compound  space group  method  remark  energy of mixing from In5AlNP5 and Ga5AlNP5 in the Cm structure [meV/atom]
In4GaAlNP5  Cm  r2SCAN0  doubtful: the cell and its end members may not have kept one structure  62.13